First-principles data

formula & symmetry & system & method & result \\
\hline
Zn2SnSe3S & Cm, monoclinic & - & r2SCAN & strong optical absorption onset E_onset at 10 μm⁻¹ 2.424 eV; reflectivity R(λ = 589 nm) 24.83 %; refractive index n (λ = 589 nm) 2.952; extinction coefficient κ (λ = 589 nm) 0.299; refractive index n (λ = 193 nm) 2.298; extinction coefficient κ (λ = 193 nm) 1.838 \\
NbCr & Pm-3m, cubic & neutral Nb vacancy, 32-atom supercell, Cr-rich conditions & r2SCAN+rVV10 & formation energy E_f 5.36 eV \\
HfTa3V8 & P3m1 & - & LDA & average DOS within approximately ±0.4 eV of the Fermi level 1.219 states/eV per atom \\
(001) SrH4N2 surface & I41/amd, tetragonal & 5.5 Å thick & r2SCAN & ionization energy 4.00 eV \\
Ta3WMo2 & P4/mmm & (110) surface, 9.0 Å film & r2SCAN & work function 4.72 eV \\
CuHg2AlSe4 & Pmn21, orthorhombic & - & r2SCAN & E_f -0.49 eV per atom \\
HgMg2SeSTe & Cm & - & PBEsol & E_f -0.83 eV per atom \\
La2Cu2O5 & Pbam & (100) surface, 8.1 Å film & HSE03 & average DOS within approximately ±0.2 eV of the Fermi level 0.328 states/eV per atom \\